Calculations on C at the N position (C_N) (next to 1 Nb and 5 Ti) in Ti3NbN4 (Cmmm, #65) (25% C) with DFT-PBEsol yield an electronic DOS in a window of about ±0.4 eV centered on the Fermi energy of 0.362 states/eV per atom. Calculations on Fe at the Ni position (Fe_Ni) in NiAl (P4/mmm, #123) (under -1% of biaxial strain in the (001) plane, 25% Fe) with optB88-vdW yield an electronic DOS in a window of about ±0.4 eV centered on the Fermi energy of 0.464 states/eV per atom, a spin polarisation near the Fermi level of 17.35 %, a M_tot per cell of 1.092 μB and a largest single-site spin moment (m_max) of 1.012 μB. With DFT-PBE, we obtain for Zr4CN3 (Cmmm) an electronic DOS in a window of about ±0.4 eV centered on the Fermi energy of 0.296 states/eV per atom. Calculations on a neutral Si antisite on the C site (Si_C) (next to 3 Si and 1 W) in WSiC2 (P63mc, #186) (32-atom cell) with DFT-PBE yield an electronic DOS in a window of about ±0.4 eV centered on the Fermi energy of 0.436 states/eV per atom. Calculations on W at the Ti position (W_Ti) in TiNbC2 (R-3m, #166) (1 in 7) with DFT (LDA) yield an electronic DOS in a window of about ±0.4 eV centered on the Fermi energy of 0.337 states/eV per atom. With DFT-r2SCAN, we obtain for Sn at the In position (Sn_In) (next to 4 Au, 2 Hf, 4 In and 2 Zr) in ordered Hf0.5Zr1.5Au3In3 (I-42m, #121) (16.7% Sn) an electronic DOS in a window of about ±0.4 eV centered on the Fermi energy of 0.526 states/eV per atom. With PW91, we obtain for Br at the S position (Br_S) (next to 3 Sn) in MoSn3S8 (R-3m, #166) (6.25% Br) (remark: doubtful) an electronic DOS in a window of about ±0.4 eV centered on the Fermi energy of 0.341 states/eV per atom. Calculations on ScNbSe2Te2 (Pmn21) with rVV10 yield an electronic DOS in a window of about ±0.4 eV centered on the Fermi energy of 0.424 states/eV per atom. With AM05, we obtain for P at the S position (P_S) (next to 3 W) in WVS4 (P-6m2, #187) (1 in 16) an electronic DOS in a window of about ±0.4 eV centered on the Fermi energy of 0.454 states/eV per atom, a spin polarisation near the Fermi level of -11.88 %, a M_tot per cell of 2.232 μB and a largest single-site spin moment (m_max) of 0.577 μB. With DFT-PBEsol, we obtain for AgAlSb4O12 (P2/m, #10) (remark: doubtful) an electronic DOS in a window of about ±0.4 eV centered on the Fermi energy of 0.066 states/eV per atom. Calculations on Ca2MgNi3H9 (P-3m1) with SCAN yield an electronic DOS in a window of about ±0.4 eV centered on the Fermi energy of 0.141 states/eV per atom and a mixing energy relative to CaNiH3 and MgNiH3 in the R-3m structure of 4.641 meV/atom. With DFT (LDA), we obtain for N at the C position (N_C) (next to 1 V) in InVC2 (P3m1, #156) (25% N) an electronic DOS in a window of about ±0.4 eV centered on the Fermi energy of 0.506 states/eV per atom, a spin polarisation near the Fermi level of 25.18 %, a M_tot per cell of 0.834 μB and a largest single-site spin moment (m_max) of 0.538 μB. Calculations on FePdSi4 (R-3m, #166) with DFT-r2SCAN yield an electronic DOS in a window of about ±0.4 eV centered on the Fermi energy of 0.331 states/eV per atom. Calculations on KPb2 (Fd-3m, #227) with DFT-PBE yield an electronic DOS in a window of about ±0.4 eV centered on the Fermi energy of 0.422 states/eV per atom. With r2SCAN+rVV10, we obtain for TiSn2NbS8 (P3m1, #156) an electronic DOS in a window of about ±0.4 eV centered on the Fermi energy of 0.218 states/eV per atom. With DFT (LDA), we obtain for Ru3PtO8 (Cmmm, #65) (remark: doubtful: the average over energy may be far from the value at the Fermi level itself, and can even change the other way) an electronic DOS in a window of about ±0.4 eV centered on the Fermi energy of 0.511 states/eV per atom.